DFT results

| Crystal | Case | Functional | Remark | Result |
|---|---|---|---|---|
| clean TiN(100) surface | surface Ti atom (bonded to H and 5 N; 0.1 Å above the adsorbate-free surface's top heavy atom) beside adsorbed atomic H, surface concentration Γ = 0.86 nm⁻² | RPBE ΔSCF on r2SCAN+rVV10 geometries | its lab check passed, but had no case like this | Ti 2p3/2 BE shift from the substrate signal 0.18 eV |
| pristine (001) facet of C54-type TiSi$_2$ | surface Ti atom (bonded to H and 8 Si; level with the adsorbate-free surface's top heavy atom) beside reacted GeH4 (split into GeH3 (on Si and Ti) and H (on Si and Ti)), surface concentration Γ = 0.64 nm⁻² | r2SCAN ΔSCF on r2SCAN+rVV10 geometries | its lab check passed, but had no case like this; the thin slab distorts; the surface is metastable, as it has a lower form; other products may be lower | Ti 2p3/2 BE shift from the substrate signal 0.53 eV; Ti 2p3/2 XPS shift due to initial-state effects, measured from the substrate's own peak 0.86 eV; final-state contribution to the Ti 2p3/2 core-level shift relative to the substrate peak -0.33 eV |
| bare anatase TiO2(101) | surface Ti atom (bonded to 5 O, and to Cl of the adsorbate; 0.7 Å below the adsorbate-free surface's top heavy atom; one of 3 alike) beside the adsorbed product of the step MoO2Cl* → MoO2* + Cl* (earlier: MoO2Cl2 dissociates at its bond to Cl), coverage 0.86 per nm² | HSE06 ΔSCF on r2SCAN+rVV10 geometries | its lab check passed, but had no case like this; the product may have lower forms; less sure for a transition metal in a compound | Ti 2p3/2 BE shift from the substrate signal 0.09 eV |